DFT results

Within GGA-PBEsol, Ge on the N site in trigonal CsNO2 (P3121, No. 152) (5.56% Ge-doped) is found to have a net spin moment of the cell of 1 μB and a largest spin moment on one atom of 0.212 μB.

The (100) surface of BaAu4As2 (C2/m) (4.0 Å film) was studied in HSE, where its calculated band gap equals 0.00 eV.

Zn on the Au site (site 2 of 2) in tetragonal Au4ZrSc5 (P4/mmm, No. 123) (site fraction 1/16) was studied in r2SCAN+D3(BJ), where its substitution energy equals 0.84 eV.

Within GGA-PBEsol, the (11-20) surface of trigonal PtBaTeO6 (P312, No. 149) (slab thickness = 5.3 Å) (remark: doubtful: the cells may differ in a second way, such as a distortion that only some of them made, so their differences needn't come from the stated change) is found to have a surface energy of 1.15 J/m2.

tetragonal AlAu2La2 (P4/mbm, No. 127) was studied in optB88-vdW (remark: doubtful: it includes the strain energy of another functional's geometry), where its formation energy equals -0.73 eV/atom.

Within HSE, Sn substituting for In in Sr2AuIn6 (P-3m1) (1 in 36) is found to have a density of states within about 0.4 eV of the Fermi level of 0.425 states/eV per atom.

Within mBEEF, the (110) surface of cubic RaF2 (Fm-3m, No. 225) (slab thickness = 9.0 Å) is found to have an electron affinity of 0.94 eV.

Within r²SCAN, a neutral Zr vacancy (11-fold site) in Zr3Ti4As4 (Immm) (33-atom cell, from the pure elements) is found to have a formation energy of 2.54 eV.

Within HSE, Sn on the Ti site (site 1 of 4) in rhombohedral V3Ti4C3N4 (R3m, No. 160) (8.33% Sn-doped) (remark: doubtful: the cells may differ in a second way, such as a distortion that only some of them made, so their differences needn't come from the stated change) is found to have a density of states within about 0.4 eV of the Fermi level of 0.247 states/eV per atom.

Within rev-vdW-DF2, the (010) surface of orthorhombic AgPtY (Cmcm, No. 63) (slab thickness = 4.8 Å) (remark: doubtful: it includes the strain energy of another functional's geometry) is found to have a surface energy of 1.68 J/m2.

Ba on the K site (9-fold site) in tetragonal Ni2K3F7 (I4/mmm, No. 139) (site fraction 1/6) was studied in HSE (remark: not the ground state), where its calculated widest gap near the Fermi level equals 3.594 eV, its calculated gap between filled and empty levels equals 0.000 eV, its net spin moment of the cell equals 7 μB and its largest spin moment on one atom equals 1.700 μB.

Within r²SCAN, the (110) surface of tetragonal NiNb8 (I4/mmm, No. 139) (slab thickness = 6.8 Å) is found to have a density of states within about 0.2 eV of the Fermi level of 1.159 states/eV per atom.

Within HSE, Br on the Te site in rhombohedral RbSbTe2 (R-3m, No. 166) (site fraction 1/14) is found to have a calculated widest gap near the Fermi level of 1.047 eV and a calculated gap between filled and empty levels of 0.000 eV.

W2Sn2Te3S5 (P1) was studied in HSE, where its calculated band gap equals 0.00 eV.

The (11-20) surface of hexagonal CuKTe (P-6m2, No. 187) (slab thickness = 19.7 Å) was studied in r²SCAN, where its ionization potential equals 3.62 eV.

The (010) surface of CaZr5N6 (C2/m) (4.9 Å film) was studied in r²SCAN, where its surface energy equals 3.41 J/m2.

Within HSE, SrPo (Fm-3m) is found to have a longitudinal speed of sound in a polycrystal of 3.019 km/s, a transverse speed of sound in a polycrystal of 1.760 km/s and an elastic Debye temperature of 169.8 K.

Neutral Ca on the Pt site (5-fold site) in tetragonal Al4CuPt3Ca2 (P-4m2, No. 115) (30-site supercell, all Δμ = 0 relative to the elemental phases) was studied in GGA-PBEsol (remark: doubtful: it relaxed to a cell whose proportions differ from the given one's by over 8%), where its formation energy equals 4.02 eV.

Within r2SCAN-L, Pb on the Sn site in hexagonal SnAu6Pd (P-6m2, No. 187) (site fraction 1/6) is found to have a density of states within about 0.4 eV of the Fermi level of 0.320 states/eV per atom.

Within r2SCAN+D3(BJ), a neutral B interstitial in Au3Cu13 (Amm2) (32-atom cell, Au-rich) is found to have a formation energy of 1.69 eV.

Within GGA-PBEsol, the (110) surface of Ti4IrRh (P4/mmm) (8.6 Å film) is found to have a work function of 4.20 eV.

The (010) surface of orthorhombic ordered In0.6Al0.4As0.8Sb0.2 (Imm2, No. 44) (slab thickness = 6.4 Å) was studied in HSEsol+SOC (remark: doubtful: it includes the strain energy of another functional's geometry), where its surface energy equals 0.71 J/m2.

Within r²SCAN, Y on the Au site in tetragonal Au2Nb3 (I4/mmm, No. 139) (site fraction 1/10) is found to have a substitution energy of 0.71 eV.

Bi on the Sn site in cubic SnTi3 (Pm-3m, No. 221) (site fraction 1/8) was studied in MACE-MPA-0 (machine-learned potential), where its substitution energy equals 0.78 eV.